Calculations on cadmium impurity at the CSL Σ5 (210)[001] symmetric tilt boundary in fcc aluminum (on the most open Al site of the GB, 1 solute/0.89 nm²) with r2SCAN (remark: this method missed its lab check) yield a segregation energy from a substitutional site in bulk Al (negative if bound) of -0.54 eV.